WIrCu4 (No. 216)
functional: r2SCAN
ΔEf: 0.1 eV/atom